DFT results

PdAuBi$_{2}$ in #164, under 2 GPa pressure
functional: HSE06
average DOS within approximately ±0.2 eV of the Fermi level: 0.297 states/eV per atom
avg. Fermi velocity v$_{F}$: 9.813 10⁵ m/s